Computed values

Formula  Symmetry  System  Theory  Result
monoclinic Cd<sub>2</sub>Hg<sub>2</sub>Zn<sub>4</sub>SeS<sub>7</sub>  Pm  under +4.5% shear between [010] and [001]  DFT-PBEsol  electron band mass 0.09 mₑ
cubic LiNbRhTl  F-43m  -  EV93  optical birefringence (extraordinary minus ordinary) 0.000